Calculated properties

r2SCAN+rVV10 with HSE06 band edges predicts that Si at an interstitial site (Si_i) in Bi3SbTe6 (R-3m) (ordered alloy, under the most favorable growth conditions for the defect, Δμ_Si = -0.1 eV relative to the elemental phase) (remark: a lower state may be missing; not checked against measurements) has a formation energy at the VBM for charge state +4 of 0.36 eV, a formation energy at the VBM for charge state +3 of 0.82 eV, a formation energy at the VBM for charge state +2 of 1.01 eV and a midgap formation energy of 1.71 eV.
B3LYP-D4/C-PCM with 12 explicit outer waters predicts that aqueous [Ni(NH3)5(H2O)]³⁺ (octahedral, doublet) has a ⟨r(Ni–NH₃)⟩ of 1.989 Å, an average nickel–water bond length of 2.206 Å, a number of H-bonds donated to outer-shell waters of 8 and a count of accepted hydrogen bonds from outer-sphere water of 0.00.
RPBE on rescaled r2SCAN geometries predicts that a self-supporting film (orientation (100), thickness 0.41 nm) of ditantalum silicide (I4/mcm) (4 atomic layers, symmetric Si termination) (remark: not checked against measurements) has an excess energy with respect to bulk at 0 K with diamond-cubic silicon as the reference for surplus atoms of 1.004 eV atom⁻¹ and a nominal-area surface energy γ (0 K, excess atoms at the chemical potential of bulk Si in the diamond structure) of 2.03 J/m².
DFT (PBEsol) predicts that the band of the Si-O stretch of OH bonded to Si (the 3rd highest in wavenumber of 3 such; one mode per cell) at the reacting site after the step (O)2Hf(NEtMe)2* + H2O → (O)2Hf(NEtMe)(OH)* + HNEtMe (earlier: Hf(NEtMe)4 binds at O-H and loses NEtMe as HNEtMe, then the grafted group loses NEtMe as HNEtMe to another O-H) on amorphous SiO2 with a surface OH density of 4.1 nm⁻² (1.5 nm² supercell) (remark: not checked against measurements; one small patch, and a learned potential made the glass; the product may have lower forms; rough, from few k-points) has an infrared intensity per cell, sum of the two in-plane polarizations of 220 km/mol.
rev-vdW-DF2 predicts that the band of the antisymmetric N-H stretch of weakly hydrogen-bonded NH2 bonded to Hf and Si (2 modes per cell) at the reacting site after the step N-HfCl3* + N2H4 → N-HfCl2(NHNH2)* + HCl (earlier: HfCl4 binds at N-H and loses Cl as HCl) on β-Si3N4(0001) with NH2 and NH coverages of 6.0 and 6.0 nm⁻² (1.5 nm² supercell) (remark: not checked against measurements; the product may have lower forms) has an absolute IR intensity A per cell (E-field perpendicular to the surface) of 13 km/mol.
transition-state theory with Eckart tunneling on r2SCAN-D4//ωB97X-D3(BJ) predicts that the gas-phase oxidative addition of CH3CH2I to IrCl3 to form Ir(C2H5)Cl3I (remark: the same calculation in ωB97M-V missed its lab check on rates; part of the path wasn't followed, so the barrier may be higher; needs a change of spin, so may be far slower; another path, which needs no crossing of spins, may set the rate; overstated, as the saddle lies below the reactants; may be far slower at low pressure; strong spin-orbit coupling is left out; backside and radical paths weren't searched) has a log10 of the HPL rate coefficient (cm³ molecule⁻¹ s⁻¹) on the singlet PES at 100 °C of -11.3, a log10 of the HPL rate coefficient (cm³ molecule⁻¹ s⁻¹) on the singlet PES at 200 °C of -12.3, a log10 of the HPL rate coefficient (cm³ molecule⁻¹ s⁻¹) on the singlet PES at 300 °C of -12.9 and a log10 of the HPL rate coefficient (cm³ molecule⁻¹ s⁻¹) on the singlet PES at 400 °C of -13.3.
HSE06 hybrid DFT predicts that the Ge interstitial near the interface between HfO2/SiO2 and Si0.75Ge0.25(001) strained to Si (7.0 Å into the Si0.75Ge0.25 from interface 4, the lower (001) face of Si0.75Ge0.25 against SiO2, bonded to 2 Ge + 4 Si at charge +2, bonded to 3 Si at charge -2) (remark: one site in one model) has a total spin magnetisation in charge state +2 of 0.00 μB, a shortest bond length of the Ge atom, to Si, charge state +2 of 2.492 Å and an IAO atomic charge of Ge for the defect in charge state +2 of 0.23 e.
rev-vdW-DF2 gives the reaction MoHCp(CO)3* → MoH(cyclo[CCHCHCHCH])(CO)3* + H* on Mo(110) precovered with 1.7 (Cp) per nm² (1.75 nm² cell) (remark: this method missed its lab check on clean surfaces' barriers; an adsorbed state may be short-lived; it may split as it lands; the barrier may be too high, as the path starts above the reactants' lowest state) an intrinsic activation energy of the surface step, from the adsorbed reactant of 1.83 eV.
ωB97M-V/SMD//B3LYP-D4 gives the fourth intermediate in the aqueous cleavage of the In-P bond of In(OH)2(H2O)-PH2 (a cluster model of InP) by acetic acid (3 further explicit waters, etchant at 1 mol/L, a path on which the metal first binds the new group; at this point: with the bond whole and a new group other than water on the metal) a Wiberg bond index (WBI) for the In-P bond to the departing group of 0.45, an IAO charge on the central In atom of 1.45 e and an intrinsic atomic orbital (IAO) charge of the departing phosphorus of 0.20 e.
r2SCAN+rVV10 gives polar orthorhombic (Pca21) Hf0.5Zr0.5O2 with Sr on 3.12% of the cation sites and compensating vacancies on 1.56% of the O sites (clamped to the polar phase's (111) plane at 0% biaxial strain, in its own lowest orientation, one quasi-random Zr16Hf15SrO63 cell) (remark: not checked against measurements) a ΔE relative to the polar Pca2_1 film of 0.0 meV per formula unit.
HSE06 on r2SCAN geometries predicts that a Zn atom (bonded to 4 O at 1.97 to 2.09 Å) in amorphous phase of In-Ga-Zn-O with 1:1:4 cation stoichiometry (undefected host, quenched structure no. 6) (remark: such values missed their lab check; a learned potential made the glass) has a ⁶⁷Zn NQCC (C_Q) of 15.2 MHz.
optB88-vdW//rev-vdW-DF2 gives cyclo[CCHCHCHCH] adsorbed on Si-terminated PtSi(011) (axes b < a < c) precovered with 12.7 Pt per nm² (1.58 nm² surface supercell) (remark: the same calculation in rev-vdW-DF2 missed its lab check on clean surfaces; the surface itself rearranges; the layer rearranges into a lower form than its reference; an adsorbed state may be short-lived; the layer is metastable) a formation energy ΔE_f with respect to gaseous CH4 and H2 of 5.58 eV and an adsorption energy penalty vs. the clean surface (positive = weaker binding) of 0.29 eV.
binary-encounter-Bethe (BEB) theory on G0W0 levels//ωB97X-D3(BJ) predicts that gaseous MoHCl4 (name: tetrachlorohydridomolybdenum) (remark: not checked against measurements) has a total electron-impact ionization cross section at 10 eV of 0.0585 Å², a total electron-impact ionization cross section at 12 eV of 0.380 Å², a total electron-impact ionization cross section at 15 eV of 2.66 Å², a total electron-impact ionization cross section at 20 eV of 7.51 Å², a total electron-impact ionization cross section at 30 eV of 13.6 Å² and a total electron-impact ionization cross section at 50 eV of 18.2 Å².
r2SCAN on HSE06 geometries gives Ag on Ga's site in zinc-blende GaAs (F-43m) (charge -1, spin 1/2, about C1 symmetry, nucleus: As with 4 Ga at 2.46 to 2.47 Å, 3.96 Å from the atom with the most spin) (remark: sensitive to the k-mesh; rough, as it's sensitive to the k-mesh) an eQV_zz/h at the ⁷⁵As nucleus of -7.14 MHz.
rev-vdW-DF2 predicts that an ordered monolayer of the alcohol C4H10O (R-OH → RO* + ½ H2, R = butyl) on pristine Pt(111) (molecules packed at 4.28 per nm², 2 to a cell) (remark: this kind of calculation missed its lab check; such tilts were far too large) has a mean tilt angle θ of the tails relative to the surface normal of 52 °.
r2SCAN+rVV10//rev-vdW-DF2 gives the reaction Ru(C2H5)Cp(CO)2* → RuCp(CO)2* + C2H5* on Ru(0001) precovered with 5.0 O per nm² (1.59 nm² surface supercell) (remark: the same calculation in rev-vdW-DF2 missed its lab check on clean surfaces' barriers; the barrier may be too high, as the path starts above the reactants' lowest state) an intrinsic activation energy of the surface step, from the adsorbed reactant of 0.74 eV.
PBEsol on HSE06 geometries predicts that interstitial H (charge +1; 1.0 Å into the amorphous SiO2 from the Si/SiO2 interface at the channel's upper face; nearest its centre are H at 0.0 Å, O at 1.0 Å and O at 1.7 Å) in a stack of ZrO2 on SiO2/Si(001) (remark: atoms' shifts narrowly missed their lab check; one small model of the interface) has an initial-state Si 2p XPS shift produced by the defect at a single atomic site 3.9 Å from its center of 0.37 eV and a defect-induced initial-state O 1s binding-energy shift averaged over 2 atoms 3.9 Å from the defect center of 0.27 eV.
harmonic transition-state theory on r2SCAN+rVV10//rev-vdW-DF2 gives H loss from SiHCl3* to give SiCl3* and H* on the Si-terminated (10-12) facet of TaSi2 already carrying 15.7 F adatoms per nm² (1.53 nm² surface supercell) (remark: the same calculation in rev-vdW-DF2 missed its lab check on clean surfaces' barriers; the surface itself rearranges; the layer rearranges into a lower form than its reference; the layer has a lower arrangement that the search missed; counts from the reactant's rearranged layer; the top may be too high, as its layer is in a higher form than the reactant's; the search may have missed a lower arrangement of the layer; may include a further rebuilding of the surface; may be too fast, as any rise to the separated fragments isn't counted) a log10 of the forward rate constant in s⁻¹ at 200 °C of -11.2, a log10 of the forward rate constant in s⁻¹ at 300 °C of -7.1 and a log10 of the forward rate constant in s⁻¹ at 400 °C of -4.2.
PBEsol with a finer k-mesh on r2SCAN+rVV10 geometries predicts that a shorted parallel-plate capacitor made of (0001)-oriented WZ Ga0.67Sc0.33N and (001)-oriented, aluminum-terminated IrAl electrodes (8 cation layers thick, ordered alloy with zigzag minority-cation chains, CsCl-type IrAl strained to match the film, abrupt interfaces, single domain) (remark: the same calculation in HSE06 missed its lab check) has a Φ_n (P pointing away from the interface) of 0.45 eV, an electron SBH at the interface on the head side of the polarization vector of 1.63 eV, a hole injection barrier at the electrode from which the polarization points away of 2.61 eV and a hole Schottky barrier height with polarization pointing toward the interface of 1.43 eV.
DD-PBE0 on HSE06 geometries gives a complex of O incorporated on the C sublattice and S incorporated on the C sublattice (O_C–S_C) in 4H-carborundum (4H polytype, charge +1, spin 1/2, on the hexagonal site of C and the hexagonal site of C, about C1 symmetry, nucleus: Si with 1 O at 1.77 Å and 3 C at 1.84 to 1.88 Å, 3.22 Å from the atom with the most spin) (remark: probably depends on the cell's size; sensitive to the k-mesh; rough, as it's sensitive to the k-mesh; the isotropic part lacks core polarization) an isotropic hyperfine interaction with the ²⁹Si nucleus of -54.5 MHz and an axial spin-dipolar term b of the ²⁹Si A-tensor (A∥ = a_iso + 2b) of -1.29 MHz.
r2SCAN meta-GGA predicts that the recoil ejection of H from the surface of GaN(10-10) fully terminated with F on the top Ga atoms and H on the top N atoms, one per atom (H recoil perpendicular to and away from the surface, site 0.65 Å below the outermost atom, 1 H–N surface bond, cell area 0.99 nm², 0 K) (remark: not checked against measurements) has an unrelaxed removal energy of neutral H (all atoms fixed) of 5.14 eV.
r2SCAN meta-GGA gives C at an interstitial site (C_i) in corundum (aluminum(III) oxide) (most stable configuration of each charge state) (remark: a doubtful state; the supercell may bias an open shell's anisotropy; not checked against measurements) a ∂E^f/∂ε_biax, (001) plane, tensile ε > 0, q = -1, E_F = VBM of -485 meV/%, a lowest slope of formation energy vs. tensile strain among defect orientations, uniaxial stress along [100], charge -1, Fermi level at the valence band maximum of -209 meV/% and a max. dE_f/dε over orientations (uniaxial stress ∥ [100], tensile ε > 0, q = -1, E_F = E_VBM) of -116 meV/%.
r2SCAN+rVV10 predicts that cadmium-doped wurtzite ZnO (8.33% of cation sites) ((0001) film, in-plane biaxial strain 0%, a single quasi-random Zn44Cd4O48 configuration) has a mean in-plane Born effective charge of Zn (plane normal to c) of 2.10 e, an average Born effective charge of Zn, ∥ c of 2.15 e, a mean in-plane Born effective charge of Cd (plane normal to c) of 2.20 e, an average Born effective charge of Cd, ∥ c of 2.25 e, a mean in-plane Born effective charge of O (plane normal to c) of -2.11 e and an average Born effective charge of O, ∥ c of -2.16 e.
r2SCAN+rVV10 predicts that a gain peak (mostly the O-H stretch of weakly hydrogen-bonded OH bonded to two Zr) in the infrared difference spectrum (after less before, reacting groups only, field normal to the surface, 20 cm-1 line width) of the step O-H* + HfCl4 → O-HfCl3* + HCl on (001) facet of monoclinic ZrO2 hydroxylated to 7.5 bridging OH sites per nm² (1.1 nm² supercell) (remark: not checked against measurements; the product may have lower forms) has an IR intensity gain per cell, expressed as a single line of equal peak height of 65 km/mol.
rev-vdW-DF2 predicts that the reaction Rh(acac)(cod)* → Rh(CH3C(O)CHC(CH2)O)(cod)* + H* on Rh(111) precovered with 11.4 Al per nm² (1.57 nm² cell, acac: acetylacetonate, cod: 1,5-cyclooctadiene) (remark: this method missed its lab check on clean surfaces' barriers; the layer has a lower arrangement that the search missed; the surface itself rearranges; the search may have missed a lower arrangement of the layer; it binds differently on the clean surface) has a transition-state destabilization relative to the clean surface, both energies referenced to the gas (positive = less stable) of -0.38 eV.
r2SCAN meta-GGA predicts that a regular Ga atom (as a self-trapping site) near the interface of amorphous Al2O3 on amorphous InGa3Zn2O8 (within a-InGa3Zn2O8, 4.1 Å beyond interface 1, first shell of 4 O) (remark: one site in one model; shallow levels aren't counted) has a stable charge state q for any E_F in the a-InGa3Zn2O8 gap of 0.00 e.
a mean-field microkinetic model on rev-vdW-DF2 (worse than guessing on published processes) predicts that thermal ALD of RuAl on Al/Ru-terminated RuAl(110) from RuCp2, then Al(CH3CH(CH2)CH3)3 (doses: 10 Pa for 2 s then 100 Pa for 10 s, with 5 s purges) (remark: this model missed its lab check; the model has no sink for the precursor's carbon, so any that stays limits growth; no growth of RuAl, with solid C favoured; that may be false, as this functional puts deposition too far uphill) has a net Al gain per ALD cycle at a substrate temperature of 100 °C of 0.00 atoms/nm², a net Ru gain per ALD cycle at a substrate temperature of 100 °C of 0.00 atoms/nm², a net Al gain per ALD cycle at a substrate temperature of 300 °C of 0.00 atoms/nm², a net Ru gain per ALD cycle at a substrate temperature of 300 °C of 0.00 atoms/nm², a net Al gain per ALD cycle at a substrate temperature of 400 °C of 0.0089 atoms/nm² and a net Ru gain per ALD cycle at a substrate temperature of 400 °C of 0.00 atoms/nm².
r2SCAN+rVV10 gives an adsorbed tantalum cluster of 5 atoms on single-layer MoSe2 (remark: this method missed its lab check; reactions weren't searched for, so a lower one may exist) an energy difference E(surface bonds broken) − E(lowest intact form) of -2.46 eV.
r2SCAN meta-GGA gives an O atom (bonded to 2 In and 2 Zn; 2.48 Å from the defect) at an O vacancy holding two H (charge 0; as two H on metals; the missing O was bonded to 1 In and 3 Zn; nearest metals Zn at 1.8 Å, In at 1.9 Å, Zn at 2.0 Å, Zn at 3.2 Å and Zn at 3.2 Å) in InGaZnO4 in a low-density amorphous state at 4.75 g/cm³ (remark: such values missed their lab check; a learned potential made the glass; includes a lasting rearrangement of the glass) a ¹⁷O quadrupole coupling C_Q (eQV_zz/h) of -2.23 MHz and an asymmetry parameter of the nuclear quadrupole interaction of 0.30.
LAK on r2SCAN geometries gives a Zn atom (bonded to 4 O; 2.95 Å from the defect) at interstitial H (charge -1; as a hydroxyl; nearest metals Zn at 2.4 Å, Zn at 2.4 Å, Zn at 2.7 Å, Zn at 2.9 Å and Ga at 3.3 Å) in a-Ga-Zn-O (cation ratio Ga:Zn = 1:2) (remark: such values missed their lab check; a learned potential made the glass; metals trap two of the electrons, and in HSE06 such forms are almost never as stable as charge +1; includes a lasting rearrangement of the glass) a ⁶⁷Zn NQCC (C_Q) of 18.4 MHz.
r2SCAN+rVV10 predicts that a shorted capacitor of polar (Pca21) ZrO2 (111) between Ru(0001) electrodes (6 cation planes thick, hcp Ru strained to fit the film, abrupt single-domain model, polarization counted from cubic fluorite, with 1/2 F added for each outermost cation at its top interface, polarized toward the top interface) (remark: not checked against measurements; rough, as the potential in the film isn't linear; the film became distorted at an interface) has an electric field in the film perpendicular to the interfaces (positive in the polarisation direction) of 1.5 MV/cm.
r2SCAN ΔSCF on r2SCAN+rVV10 geometries predicts that a Cl atom (bonded to Cl) of intact adsorbed Cl2 on amorphous HfO2 surface with F at an areal density of 6.7 atoms/nm² (0.84 nm⁻² coverage) (remark: its lab check passed, but had no case like this; one small patch, and a learned potential made the glass; the surface is metastable, as it has a lower form; less sure, as electrons probably drifted into a level that the hole pulls down) has an E_B(Cl 2p3/2) (adsorbate-free surface E_vac = 0, calibrated to one experimental line) of 206.48 eV.